Task: estimate the r2SCAN+rVV10 result for a bilayer of SnSSe (Se-Sn-S from the bottom) on SnSSe (S-Sn-Se from the bottom) in AbC AbC stacking (atomic planes listed from the bottom, A/B/C for anions and a/b/c for cations) (remark: not checked against measurements).
Answer: E_VBM − E_vac(top) at 0.12 of the way from Γ to M -6.634 eV, contribution of layer 1 from the bottom to the valence band maximum 50 %, contribution of layer 2 from the bottom to the valence band maximum 50 %, CBM energy at the M point referenced to the top-surface vacuum level -5.415 eV, share of the CBM partial charge density in layer 1 from the bottom 50 % and share of the CBM partial charge density in layer 2 from the bottom 50 %

Q: What does optB86b-vdW give for the antiparallel AbC AccA stacking of a GaSe-prototype AlSe layer on a HfSe2 layer (sites labeled bottom to top, uppercase for anions and lowercase for cations, strained to the same lattice parameter) (remark: not checked against measurements)?
A: The VBM energy with the top-side vacuum level set to zero is -5.578 eV and the vacuum-aligned CBM (top-side vacuum reference) is -5.061 eV.

Task: estimate the DFT-LDA result for an antiparallel bilayer of H-WTe2 on HfS2 in AbC BaB stacking (sites labeled bottom to top, uppercase for anions and lowercase for cations, strained to the same lattice parameter) (remark: not checked against measurements; rough, as the gap is nearly or fully closed).
Answer: VBM energy with the top-side vacuum level set to zero -5.011 eV and vacuum-aligned CBM (top-side vacuum reference) -5.130 eV

Task: estimate the r2SCAN+rVV10 result for the AbC AbC-stacked ZrSSe/HfSe2 heterobilayer with ZrSSe on top, ordered S-Zr-Se from the bottom (sites labeled bottom to top, uppercase for anions and lowercase for cations, strained to the same lattice parameter) (remark: not checked against measurements).
Answer: valence-band maximum (VBM) at Γ vs. vacuum above the slab -5.966 eV, contribution of layer 1 from the bottom to the valence band maximum 99 %, contribution of layer 2 from the bottom to the valence band maximum 1 %, CBM energy at the M point referenced to the top-surface vacuum level -5.215 eV, share of the CBM partial charge density in layer 1 from the bottom 8 % and share of the CBM partial charge density in layer 2 from the bottom 92 %

Task: estimate the DFT-LDA result for a parallel bilayer of MgBr2 on GaSe in AbbA BcA stacking (sites lettered from the bottom, anions in capitals, strained to a common lattice) (remark: not checked against measurements).
Answer: VBM energy with the top-side vacuum level set to zero -5.819 eV and vacuum-aligned CBM (top-side vacuum reference) -3.813 eV

Q: What does DFT-LDA give for a bilayer of GaSe-type Ga2SSe (Se-Ga-Ga-S from the bottom) on GaSe in AbbA BccB stacking (sites labeled bottom to top, uppercase for anions and lowercase for cations, strained to the same lattice parameter) (remark: not checked against measurements)?
A: The VBM energy with the top-side vacuum level set to zero is -5.905 eV and the vacuum-aligned CBM (top-side vacuum reference) is -4.234 eV.

Q: What does DFT (PBEsol) give for a single layer of SnS-type PbSnSSe with Sn and S in the upper sublayer and Pb and Se in the lower sublayer (polar input structure, geometry optimized) (remark: not checked against measurements)?
A: The VBM energy with the top-side vacuum level set to zero is -4.689 eV and the vacuum-aligned CBM (top-side vacuum reference) is -3.515 eV.

Task: estimate the rev-vdW-DF2 result for the AbbA BaaB-stacked GaSe-type In2SeTe bilayer, upper layer Se-In-In-Te and lower layer Te-In-In-Se from the bottom (atomic planes listed from the bottom, A/B/C for anions and a/b/c for cations) (remark: not checked against measurements).
Answer: VBM energy with the top-side vacuum level set to zero -5.412 eV and vacuum-aligned CBM (top-side vacuum reference) -4.598 eV

Task: estimate the rev-vdW-DF2 result for an antiparallel bilayer of H-WTe2 on SnS2 in AbC AcA stacking (sites labeled bottom to top, uppercase for anions and lowercase for cations, strained to the same lattice parameter) (remark: not checked against measurements; rough, as the gap is nearly or fully closed).
Answer: VBM energy with the top-side vacuum level set to zero -5.017 eV and vacuum-aligned CBM (top-side vacuum reference) -4.924 eV

Task: estimate the r2SCAN+rVV10 result for the SnS-type monolayer PbSnS2 with Sn and S in the upper half and Pb and S in the lower half (polar input structure, geometry optimized) (remark: not checked against measurements).
Answer: E_VBM referred to the vacuum level above, on the Γ–X path at 0.80 of its length from Γ -5.006 eV and E_C(Γ) − E_vac,top -3.222 eV

Task: estimate the r2SCAN+rVV10 result for a bilayer of GaSe-type Ga2SSe (S-Ga-Ga-Se from the bottom) in AbbA CbbC stacking (sites lettered from the bottom, anions in capitals) (remark: not checked against measurements).
Answer: valence-band maximum (VBM) energy referenced to the upper vacuum level, at a fraction 0.17 of the path from Γ to K -5.728 eV, contribution of layer 1 from the bottom to the valence band maximum 65 %, contribution of layer 2 from the bottom to the valence band maximum 35 %, CBM energy at the M point referenced to the top-surface vacuum level -3.593 eV, share of the CBM partial charge density in layer 1 from the bottom 10 % and share of the CBM partial charge density in layer 2 from the bottom 90 %

Task: estimate the optB86b-vdW result for a bilayer of BiTeBr (Te-Bi-Br from the bottom) on BiTeBr (Br-Bi-Te from the bottom) in AcB AcB stacking (atomic planes listed from the bottom, A/B/C for anions and a/b/c for cations) (remark: not checked against measurements).
Answer: VBM energy with the top-side vacuum level set to zero -6.151 eV and vacuum-aligned CBM (top-side vacuum reference) -4.997 eV

Q: What does HSE06 on r2SCAN+rVV10 geometries give for the PtSSe/GaS (top/bottom) heterobilayer, AbbA BcA, PtSSe layer sequence Se-Pt-S from below (sites labeled bottom to top, uppercase for anions and lowercase for cations, strained to the same lattice parameter) (remark: not checked against measurements)?
A: The E_VBM − E_vac(top) at 0.04 of the way from Γ to M is -6.920 eV, the contribution of layer 1 from the bottom to the valence band maximum is 0.00 %, the contribution of layer 2 from the bottom to the valence band maximum is 100 %, the E_C − E_vac (vacuum above, CBM at k = Γ + 0.46(M − Γ)) is -4.634 eV, the share of the CBM partial charge density in layer 1 from the bottom is 3 % and the share of the CBM partial charge density in layer 2 from the bottom is 97 %.

Task: estimate the DFT-LDA result for a 5-layer stack of InSe in AbbA BccB AbbA BccB CaaC stacking (sites lettered from the bottom, anions in capitals) (remark: not checked against measurements).
Answer: VBM energy with the top-side vacuum level set to zero -5.505 eV and vacuum-aligned CBM (top-side vacuum reference) -4.912 eV

Q: What does rev-vdW-DF2 give for SnSSe/PtSe2 heterobilayer (top/bottom) in AbC/BaC stacking, upper layer S-Sn-Se bottom to top (sites labeled bottom to top, uppercase for anions and lowercase for cations, strained to the same lattice parameter) (remark: not checked against measurements)?
A: The VBM energy with the top-side vacuum level set to zero is -5.608 eV and the vacuum-aligned CBM (top-side vacuum reference) is -5.278 eV.

Task: estimate the optB86b-vdW result for a bilayer of PtSSe (S-Pt-Se from the bottom) on HfS2 in AbC AbC stacking (sites lettered from the bottom, anions in capitals, strained to a common lattice) (remark: not checked against measurements).
Answer: VBM energy with the top-side vacuum level set to zero -5.499 eV and vacuum-aligned CBM (top-side vacuum reference) -4.738 eV